wurtzite AlN alloyed with In and Gd at 8.33% and 8.33% of the cation sites, respectively, stress-free, one quasi-random Al40In4Gd4N48 cell, single domain / r2SCAN+rVV10 (remark: this method missed its lab check) / piezoelectric constant d33: 6.4 pm/V / piezoelectric constant d31: -2.8 pm/V / piezoelectric constant d15: -4.0 pm/V / piezoelectric constant d33,f of a clamped film (along c): 4.50 pm/V
gaseous RuOI2, name: diiodooxoruthenium / binary-encounter-Bethe (BEB) theory on G0W0 levels//ωB97X-D3(BJ) (remark: not checked against measurements; a ground state's spin is unsure) / electron-impact ionization rate coefficient (Maxwellian electrons, kT = 2 eV): 8.6e-16 m³/s / electron-impact ionization rate coefficient (Maxwellian electrons, kT = 3 eV): 6.1e-15 m³/s / electron-impact ionization rate coefficient (Maxwellian electrons, kT = 5 eV): 3.4e-14 m³/s / electron-impact ionization rate coefficient (Maxwellian electrons, kT = 10 eV): 1.5e-13 m³/s
clean Rh(111) single-crystal surface, ordered monolayer of the carboxylic acid C3H6O2 (R-COOH → RCOO* + ½ H2, R = ethyl), 4.02 molecules per nm², 1 per cell / BEEF-vdW on rev-vdW-DF2 geometries (remark: not checked against measurements) / reaction energy per molecule (from the uncoated surface and the gas, negative if favourable): -0.71 eV / work function of the uncoated surface: 5.35 eV
bixbyite scandium(III) oxide, N-F pair (N_O–F_O), in its lowest form at each charge / r2SCAN (remark: the supercell may bias an open shell's anisotropy; not checked against measurements) / slope of the formation energy with tensile biaxial strain in the (001) plane (charge -1, Fermi level at the valence band top, minimum over orientations): -92 meV/% / slope of the formation energy with tensile biaxial strain in the (001) plane (charge -1, Fermi level at the valence band top, maximum over orientations): -72 meV/% / slope of the formation energy with tensile strain under uniaxial stress along [110] (charge -1, Fermi level at the valence band top, minimum over orientations): -46 meV/% / slope of the formation energy with tensile strain under uniaxial stress along [110] (charge -1, Fermi level at the valence band top, maximum over orientations): -9 meV/%
a-InGaZnO (In:Ga:Zn = 1:2:1), O vacancy holding two H (charge 0) / r2SCAN (remark: not checked against measurements; a learned potential made the glass; with the core hole its sign may differ; some sites include a lasting rearrangement of the glass) / initial-state O 1s binding-energy shift (averaged over the O within 4 Å of the defect, relative to the same atoms without it, mean over 8 sites): 0.01 eV / initial-state O 1s binding-energy shift (averaged over the O within 4 Å of the defect, relative to the same atoms without it, lowest of 8 sites): -0.06 eV / initial-state O 1s binding-energy shift (averaged over the O within 4 Å of the defect, relative to the same atoms without it, highest of 8 sites): 0.08 eV / scatter (1σ) of the initial-state O 1s binding-energy shift (among 8 sites, each averaged over the O within 4 Å of the defect, relative to the same atoms without it): 0.05 eV
elementary step Hf(NH₂)Br₄* → Hf(NH)Br₄* + H* at the Hf/N-terminated (100) surface of HfN / rev-vdW-DF2 / N-H distance in the transition state (breaking bond): 1.43 Å / magnitude of the transition state's imaginary frequency (rigid slab): 1392 cm-1 / net Bader charge on the adsorbate in the transition state: -1.06 e / zero-point correction to the forward barrier: -0.15 eV
diamond cubic Si (Fd-3m), B on Si's site next to Te on Si's site, charge 0, spin 1/2, about Cs symmetry, nucleus: Si with 3 Si at 2.34 Å and 1 Te at 2.64 Å, 4.21 Å from the atom with the most spin / DD-PBE0 on HSE06 geometries (remark: the cell is far too small for this state; sensitive to the k-mesh; the isotropic part lacks core polarization) / isotropic ²⁹Si hyperfine coupling a: -4.64 MHz / axial ²⁹Si hyperfine coupling b (A∥ = a + 2b): -6.82 MHz
Pca2₁ HfO₂ with Y on 6.25% and V on 6.25% of the cation sites, stress-free, one quasi-random Hf28Y2V2O64 cell, uniform polarization reversal with the polar and spacer layers swapping roles / r2SCAN+rVV10 (remark: this method missed its lab check; another path to the same state is lower; real films switch at far lower fields) / intrinsic coercive field from the path's steepest slope (forward): 11.2 MV/cm / intrinsic coercive field from the path's steepest slope (backward): 11.1 MV/cm
gaseous MnMe(CO)4, name: tetracarbonyl(methyl)manganese / binary-encounter-Bethe (BEB) theory on G0W0 levels//ωB97X-D3(BJ) (remark: not checked against measurements) / total electron-impact ionization cross section at 10 eV: 0.353 Å² / total electron-impact ionization cross section at 12 eV: 0.983 Å² / total electron-impact ionization cross section at 15 eV: 2.07 Å² / total electron-impact ionization cross section at 20 eV: 5.42 Å² / total electron-impact ionization cross section at 30 eV: 11.4 Å² / total electron-impact ionization cross section at 50 eV: 17.0 Å²
the aqueous cleavage of the Si-Si bond of Si(OH)3-Si(OH)3 (a cluster model of silicon) by HF, 3 further explicit waters, etchant at 1 mol/L, associative path / LC-ωPBE-D3(BJ)/SMD//B3LYP-D4 (remark: this method missed its lab check) / Gibbs energy of the product complex relative to the separated reactants (25 °C): -117.7 kJ/mol
the gas-phase dissociative ionization e⁻ + Sn(hmds)(OH) → Sn(hmds) + OH⁺ + 2 e⁻, hmds: bis(trimethylsilyl)amido / ωB97M-V//ωB97X-D3(BJ) (remark: not checked against measurements) / thermochemical threshold energy at 0 K: 16.99 eV
uncovered (111) face of copper, surface Cu atom (bonded to 9 Cu, and to N of the adsorbate; 0.3 Å above the adsorbate-free surface's top heavy atom; one of 2 alike) beside intact adsorbed Ti(NMe2)4, coverage 0.67 per nm² / r2SCAN ΔSCF on r2SCAN+rVV10 geometries (remark: its lab check passed, but had no case like this) / core-level Cu 2p3/2 binding energy (from the Fermi level, calibrated to one measured line): 932.59 eV / core-level Cu 2p3/2 binding-energy shift (relative to the substrate's own line): -0.22 eV / initial-state part of the Cu 2p3/2 shift (relative to the substrate's own line): -0.13 eV / final-state (screening) part of the Cu 2p3/2 shift (relative to the substrate's own line): -0.09 eV
Si₀.₅Ge₀.₅(100) with 6.5 O atoms per nm² adsorbed onto its 2×1 phase of doubly Cl-occupied dimers (one Cl on each atom), 1.23 nm² cell / RPBE//r2SCAN+rVV10 (remark: a rebuilt layer, which a real surface needn't reach; one random arrangement of the alloy; r2SCAN+rVV10 missed its lab check on level shifts) / shift of the vacuum level from the unmodified surface (against the potential deep in the slab): -0.59 eV
a-InGaZnO₄ terminated by OH at an areal density of 6.9 nm⁻², band of the bend of OH bonded to Ga and In (mixed with the bend of OH bonded to two Zn; the 3rd highest in wavenumber of 3 such; one mode per cell) at the reacting site before the step O-H* + O-AlMe2* → (O)2AlMe* + CH4 (earlier: AlMe3 monomer binds at O-H and loses Me as CH4), 1.2 nm² cell / PBEsol (remark: not checked against measurements; one small patch, and a learned potential made the glass) / infrared intensity (per cell, field normal to the surface): 0.1 km/mol
WOCl4 adsorbed on Si-terminated tetragonal WSi2(112) precovered with 18.5 W per nm², 1.24 nm² cell / r2SCAN+rVV10//rev-vdW-DF2 (remark: the same calculation in rev-vdW-DF2 missed its lab check on clean surfaces; an adsorbed state may be short-lived; it may split as it lands; the layer is metastable) / adsorption energy (negative if bound): -8.15 eV
one Ar atom on free-standing monolayer 1H-WSe2 with one Se vacancy in the upper face, in its physisorption well on the upper side / HSE06-D3(BJ) on r2SCAN+rVV10 geometries / theoretical gap between the filled and empty levels at Γ (in a periodic sheet of 80 atoms): 1.74 eV
hydroxylated monoclinic HfO2(-111), with 2.3 terminal OH and 2.3 bridging OH per nm², surface O atom (bonded to 3 Hf, and to Si of the adsorbate; 0.9 Å below the adsorbate-free surface's top heavy atom) beside intact adsorbed SiH2(NEt2)2, coverage 0.57 per nm² / HSE06 ΔSCF on r2SCAN+rVV10 geometries (remark: its lab check passed, but had no case like this) / core-level O 1s binding energy (from the vacuum level of the adsorbate-free surface, calibrated to one measured line): 536.05 eV / core-level O 1s binding-energy shift (relative to the substrate's own line): 0.86 eV
beta-gallia (C2/m), substitutional Mo impurity at the Ga site (Mo_Ga), charge +1, spin 1, on the Ga site with 6 O at a mean 2.00 Å, about C1 symmetry, nucleus: Ga with 6 O at 1.92 to 2.12 Å, 3.12 Å from the atom with the most spin / HSE06 (remark: the isotropic part lacks core polarization) / principal ⁶⁹Ga hyperfine value (smallest in size): 63.7 MHz / principal ⁶⁹Ga hyperfine value (middle in size): 63.9 MHz / principal ⁶⁹Ga hyperfine value (largest in size): 67.9 MHz
wurtzite BeO (P63mc), vacancy of Be, net spin 2 μB at charge 0 and 1 μB at charge -1 / HISS / mass-weighted displacement ΔQ between the charge states (0/-1): 1.01 amu^½ Å / largest displacement of an atom between the charge states (0/-1): 0.18 Å
YAG (Y3Al5O12) (Ia-3d), Ca on Y's site, with the pure elements as reservoirs / rev-vdW-DF2 with HSE06 band edges (remark: not checked against measurements) / formation energy with Fermi level in mid gap: 2.25 eV / most stable charge with Fermi level in mid gap: -1 e
β-ZrF₄ (-111) facet, reaction Zr* + 4 F* + 3 SiI4(g) → Zr vacancy + ZrFI3(g) + 3 SiFI3(g) at a top Zr atom (originally bonded to 6 F), 1.80 nm² cell / HSE06-D3(BJ)//r2SCAN+rVV10 (remark: r2SCAN+rVV10 missed its lab check on which materials etch) / overall reaction energy per atom removed: 1.91 eV
self-trapped holes (a peroxide at charge +2) in amorphous In-Zn oxide (In:Zn = 5:1), on atoms within a few Å of an O site at the top of the valence band, originally bonded to In at 2.16 Å, In at 2.16 Å, In at 2.25 Å, In at 2.49 Å / r2SCAN (remark: a learned potential made the glass; not checked against measurements, and a related check on crystals missed; a single hole may be bound too weakly; one site in one model; the holes would rather be in the valence band) / effective correlation energy U: -0.13 eV
substitutional Ta at the Nb site 1.2 Å below the Si-terminated NbSi₂(10-12) surface / rev-vdW-DF2 / distance from Ta to the nearest Nb: 3.18 Å
Ti substituting for Co at the coincidence interface of Si-terminated CoSi2(111) with N-terminated WC-type TaN(0001), most stable site, one solute atom per 0.86 nm², matched at 7:12 surface cells, rotated by 10.9°, TaN strained by -2.2% and -2.2% / r2SCAN (remark: an idealized interface, with no sites tried inside the TaN; a lower structure may exist; the clean interface may be only metastable) / shortest Ti-N distance from the solute: 1.89 Å / Bader charge of the Ti solute: 1.69 e / Voronoi volume of the Ti solute: 12.5 Å³